Computed values

When the (110) surface of GeSiS4 [I-4] is calculated with the study of adsorption in HSE06+D4 (starting from r2SCAN's structures), the adsorption energy of CO by HSE06+D4 is -0.43 eV.

When a S1 Se1 Zn2(112) slab [P-4m2, tetragonal] is calculated with the study of adsorption in HSE06+D4 (starting from r2SCAN's structures), the adsorption energy of CO by HSE06+D4 is -0.43 eV.

We ran the study of adsorption in HSE06+D4 (starting from r2SCAN's structures) on an Ag2 Ba2 Te3(10-1) slab [C2/m, monoclinic] and found that its adsorption energy of CO by HSE06+D4 is -0.29 eV.

When the (0001) surface of Cs3Fe2F9 [P63/mmc] is calculated with the study of adsorption in HSE06+D4 (starting from r2SCAN's structures), the adsorption energy of CO by HSE06+D4 is -0.18 eV.

When an I6 Mn1 Sn2(0001) slab [P-31m, trigonal] is calculated with the study of adsorption in HSE06+D4 (starting from r2SCAN's structures), the adsorption energy of CO by HSE06+D4 is -0.09 eV.

When the (001) surface of Zn2GeSe4 [I-4] (slab: large) is calculated with the study of adsorption in HSE06+D4 (starting from r2SCAN's structures), the adsorption energy of CO by HSE06+D4 is -0.46 eV.

When an Ag2 Ga1 In1 O4(001) slab [P2/m, monoclinic] (slab: large) is calculated with the study of adsorption in HSE06+D4 (starting from r2SCAN's structures) (remark: at this coverage), the adsorption energy of CO by HSE06+D4 is -1.33 eV.

We ran the study of adsorption in HSE06+D4 (starting from r2SCAN+rVV10's structures) on a Ge1 Na3 Te3(010) slab [P21/c, monoclinic] and found that its adsorption energy of CO by HSE06+D4 is -0.33 eV.

When the (131) surface of NbMoB3 [Cmcm] is calculated with the study of adsorption in HSE06+D4 (starting from r2SCAN's structures), the adsorption energy of CO by HSE06+D4 is -1.69 eV.

We ran the study of adsorption in HSE06+D4 (starting from r2SCAN+rVV10's structures) on a Sn2 Te3(0001) slab [R-3m, rhombohedral] and found that its adsorption energy of CO by HSE06+D4 is -0.09 eV.

We ran the study of adsorption in HSE06+D4 (starting from r2SCAN+rVV10's structures) on a Br4 Mg1 Na2(201) slab [Cmmm, orthorhombic] and found that its adsorption energy of CO by HSE06+D4 is -0.35 eV.

We ran the study of adsorption in HSE06+D4 (starting from r2SCAN+rVV10's structures) on a Ge1 K4 Se4(100) slab [P21, monoclinic] (slab: large) and found that its adsorption energy of CO by HSE06+D4 is -0.28 eV.

We ran the study of adsorption in HSE06+D4 (starting from r2SCAN's structures) on an Ag2 Ba1 Te2(210) slab [Pnma, orthorhombic] and found that its adsorption energy of CO by HSE06+D4 is -0.43 eV.

When an Al1 P3 Pt7 Sr2(001) slab [I-4m2, tetragonal] is calculated with the study of adsorption in HSE06+D4 (starting from r2SCAN's structures), the adsorption energy of CO by HSE06+D4 is -1.66 eV.

We ran the study of adsorption in HSE06+D4 (starting from r2SCAN+rVV10's structures) on an Ag3 F7 In1(100) slab [Cm, monoclinic] and found that its adsorption energy of CO by HSE06+D4 is -0.59 eV.

When an O12 Sc4 Zr3(0001) slab [R-3, rhombohedral] is calculated with the study of adsorption in HSE06+D4 (starting from r2SCAN's structures), the adsorption energy of CO by HSE06+D4 is -0.39 eV, the adsorption energy of H2O by HSE06+D4 is -0.79 eV and the adsorption energy of CO less that of H2O by HSE06+D4 is 0.40 eV.

We ran the study of adsorption in HSE06+D4 (starting from r2SCAN+rVV10's structures) on the (10-1) surface of RbSb2Se4 [P-1] and found that its adsorption energy of CO by HSE06+D4 is -0.28 eV.

When a CuPt-type InGaP2(11-20) slab is calculated with the study of adsorption in HSE06+D4 (starting from r2SCAN's structures), the adsorption energy of CO by HSE06+D4 is -0.42 eV.

We ran the study of adsorption in HSE06+D4 (starting from r2SCAN's structures) on a N2 Zr3(01-12) slab [R-3c, rhombohedral] and found that its adsorption energy of CO by HSE06+D4 is -2.36 eV.

When a Bi1 Sb3 Se6(20-1) slab [P21/m, monoclinic] (slab: large) is calculated with the study of adsorption in HSE06+D4 (starting from r2SCAN+rVV10's structures), the adsorption energy of CO by HSE06+D4 is -0.02 eV.

We ran the study of adsorption in HSE06+D4 (starting from r2SCAN+rVV10's structures) on an Ag1 Cu1 Pb1 Te3(001) slab [P21/m, monoclinic] and found that its adsorption energy of CO by HSE06+D4 is -0.21 eV.

When a wurtzite MgTe(10-10) slab [P63mc, hexagonal] is calculated with the study of adsorption in HSE06+D4 (starting from r2SCAN+rVV10's structures), the adsorption energy of CO by HSE06+D4 is -0.50 eV.

We ran the study of adsorption in HSE06+D4 (starting from r2SCAN+rVV10's structures) on an As5 Ba8 Cl1(100) slab [I-4, tetragonal] and found that its adsorption energy of CO by HSE06+D4 is -0.75 eV.

We ran the study of adsorption in HSE06+D4 (starting from r2SCAN's structures) on an As2 Ga2 Sr1(210) slab [P2/m, monoclinic] and found that its adsorption energy of CO by HSE06+D4 is -0.40 eV.